Calculated properties

Compound; Symmetry; Method; Result
K4OBr2; I4/mmm; r²SCAN; theoretical band gap 1.41 eV
Pd₄CuGaAs; P4/mmm, #123; r²SCAN; "mass density 10.00 g/cm³; E_hull (compound itself excluded from the hull) 33 meV per atom; cohesive energy (E_coh) 4.14 eV/atom; electronic DOS g(EF) 0.39 per eV per atom"
HfMo₂N; P4/nmm, #129; r²SCAN; theoretical band gap 0.00 eV
Sc₂Rh; I4/mmm, #139; PBE; theoretical band gap 0.00 eV
Th₂OsTe₂; P3̄m1, #164; PBE; "mass density 8.78 g/cm³; cohesive energy (E_coh) 5.83 eV/atom"
MgNiO(OH)F; Pmmn; r2SCAN+U; heat of formation -2.12 eV/atom
Cs₂NaGdP₂; Ibam, #72; r²SCAN; magnetization M 1.17 Bohr magnetons per atom
PtSnTe; Pca2₁, #29; r²SCAN; mean atomic volume 23.4 Å³/atom